First-principles data

Within r2SCAN, Ca3Zn2Ga [P-3m1] is found to have a first-neighbor distance r(Ca–Ga) of 3.14 angstrom and a first-neighbor distance r(Ca–Zn) of 3.15 angstrom. Within r2SCAN+U+rVV10, krautite MnHAsO4·H2O is found to have a first-neighbor distance r(H–O) of 0.98 angstrom, a first-neighbor distance r(As–O) of 1.67 angstrom and a first-neighbor distance r(Mn–O) of 2.10 angstrom. Na3Cd2SbS6 [C2/m] was studied in r2SCAN, where its first-neighbor distance r(Sb–S) equals 2.52 angstrom, its first-neighbor distance r(Cd–S) equals 2.71 angstrom and its first-neighbor distance r(Na–S) equals 2.83 angstrom. C7H6BrN3O [P-1] was studied in r2SCAN+rVV10, where its first-neighbor distance r(H–N) equals 1.03 angstrom, its first-neighbor distance r(C–H) equals 1.08 angstrom, its first-neighbor distance r(C–O) equals 1.24 angstrom, its first-neighbor distance r(C–N) equals 1.31 angstrom, its nearest-neighbour spacing d(C–C) equals 1.38 angstrom and its first-neighbor distance r(C–Br) equals 1.90 angstrom. Within r2SCAN, Ba3IrZn2 [Pnma] is found to have a first-neighbor distance r(Ir–Zn) of 2.55 angstrom, a first-neighbor distance r(Ba–Zn) of 3.20 angstrom and a first-neighbor distance r(Ba–Ir) of 3.21 angstrom. Within r2SCAN+rVV10, Rb4AsBr [C2/c] is found to have a first-neighbor distance r(Rb–As) of 3.49 angstrom and a first-neighbor distance r(Rb–Br) of 3.50 angstrom. Within r2SCAN+rVV10, Cs3CeBi2S6 [C2/m] is found to have a first-neighbor distance r(Bi–S) of 2.85 angstrom, a first-neighbor distance r(Ce–S) of 2.88 angstrom and a first-neighbor distance r(Cs–S) of 3.46 angstrom. Cr(NH3)4(OH)Cl2·2H2O [P-1] was studied in r2SCAN+U+rVV10, where its first-neighbor distance r(H–O) equals 0.97 angstrom, its first-neighbor distance r(N–H) equals 1.02 angstrom, its first-neighbor distance r(Cr–O) equals 1.98 angstrom and its first-neighbor distance r(H–Cl) equals 2.19 angstrom. Within r2SCAN, Sr2Ir3ZnSn4 [P-4m2] is found to have a first-neighbor distance r(Ir–Sn) of 2.64 angstrom, a first-neighbor distance r(Zn–Sn) of 2.70 angstrom and a first-neighbor distance r(Sr–Sn) of 3.46 angstrom. SrMg2CoGa [P4/mmm] was studied in r2SCAN, where its first-neighbor distance r(Co–Ga) equals 2.34 angstrom, its first-neighbor distance r(Mg–Co) equals 2.45 angstrom and its first-neighbor distance r(Sr–Mg) equals 3.39 angstrom. ordered Ba1.5Ca0.5Pd [C2/m] was studied in r2SCAN+rVV10, where its first-neighbor distance r(Ca–Pd) equals 2.93 angstrom and its first-neighbor distance r(Ba–Pd) equals 3.04 angstrom. Within r2SCAN, YZrTi [Pmmn] is found to have a first-neighbor distance r(Zr–Ti) of 2.94 angstrom and a nearest-neighbour spacing d(Y–Y) of 3.23 angstrom. Within r2SCAN, Ti2ON2 [P1] is found to have a first-neighbor distance r(Ti–N) of 1.92 angstrom and a first-neighbor distance r(Ti–O) of 1.96 angstrom. Ac2FeInO6 [C2/m] was studied in r2SCAN+U, where its first-neighbor distance r(Fe–O) equals 2.02 angstrom, its first-neighbor distance r(In–O) equals 2.15 angstrom and its first-neighbor distance r(Ac–O) equals 2.49 angstrom. Within r2SCAN, Rh2HfGe [Cmcm] is found to have a first-neighbor distance r(Rh–Ge) of 2.52 angstrom and a first-neighbor distance r(Rh–Hf) of 2.78 angstrom. CuMnNpS4 [Imma] was studied in r2SCAN, where its first-neighbor distance r(Cu–S) equals 2.33 angstrom, its first-neighbor distance r(Mn–S) equals 2.43 angstrom and its first-neighbor distance r(Np–S) equals 2.63 angstrom. Within r2SCAN+U, NaBaCr2F9 [P21/c] is found to have a first-neighbor distance r(Cr–F) of 1.87 angstrom, a first-neighbor distance r(Na–F) of 2.22 angstrom and a first-neighbor distance r(Ba–F) of 2.70 angstrom. Y8GeP3Te3 [R-3m] was studied in r2SCAN+rVV10, where its first-neighbor distance r(Y–P) equals 2.78 angstrom, its first-neighbor distance r(Y–Ge) equals 2.86 angstrom and its first-neighbor distance r(Y–Te) equals 3.08 angstrom. Within r2SCAN, Ba2GdNpO6 [Fm-3m] is found to have a first-neighbor distance r(Np–O) of 2.13 angstrom, a first-neighbor distance r(Gd–O) of 2.26 angstrom and a first-neighbor distance r(Ba–O) of 3.10 angstrom. Within r2SCAN, Ni4As [I4/m] is found to have a first-neighbor distance r(Ni–As) of 2.40 angstrom. ScGe [Pnma] was studied in r2SCAN, where its nearest-neighbour spacing d(Ge–Ge) equals 2.58 angstrom and its first-neighbor distance r(Sc–Ge) equals 2.75 angstrom. Within r2SCAN, MgRu4Sn6 [I-42m] is found to have a first-neighbor distance r(Ru–Sn) of 2.56 angstrom and a first-neighbor distance r(Mg–Ru) of 3.25 angstrom. Within r2SCAN, Zr2Ni2Ge [C2/c] is found to have a first-neighbor distance r(Ni–Ge) of 2.38 angstrom and a first-neighbor distance r(Zr–Ni) of 2.74 angstrom. Within r2SCAN, MgRuPt6 [C2/m] is found to have a nearest-neighbour spacing d(Pt–Pt) of 2.76 angstrom, a first-neighbor distance r(Ru–Pt) of 2.76 angstrom and a first-neighbor distance r(Mg–Pt) of 2.78 angstrom.